First-principles data

compound	case	method	remark	result
dehydrated amorphous SiO2 with strained, exposed Si sites and 1.4 free OH/nm²	O atom (bonded to 2 H, and to Si of the surface; donating an H bond to O) of intact adsorbed H2O, at a coverage of 0.69/nm²	r2SCAN ΔSCF on r2SCAN+rVV10 geometries	its lab check passed, but had no case like this; one small patch, and a learned potential made the glass; the surface is metastable, as it has a lower form; at best metastable, as a reacted form is lower	O 1s binding energy (referenced to the vacuum level of the adsorbate-free surface, calibrated to one measured line) 541.67 eV; O 1s binding energy shift relative to the substrate peak 3.50 eV; initial-state contribution to the substrate-referenced oxygen 1s binding-energy shift 2.67 eV; final-state contribution to the O 1s core-level shift relative to the substrate peak 0.83 eV
the reaction CCHCHCHC* → CHCHCHC* + C* on Al-terminated θ-CuAl2(001)	-	optB88-vdW//rev-vdW-DF2	the same calculation in rev-vdW-DF2 missed its lab check	E_a from the adsorbed reactant 1.32 eV
an extra Ga atom in organosilicate glass (SiCOH) with one methyl group to each Si	charge 0, mean over cells' lowest sites	DFT-r2SCAN	this method missed its lab check; the glass is a bond-switching model	nearest-neighbor distance of Ga 2.69 angstrom
the Σ5 (201) twin boundary in B20 CoSi	-	LDA + Landauer transport	the same calculation in r2SCAN missed its lab check on pure metals' clean boundaries; sensitive to the cell, as the crystal has few channels; its magnetic state is unsure	RA of the spin-up channel alone 70.9 fΩ m²; spin-down resistance-area product 70.9 fΩ m²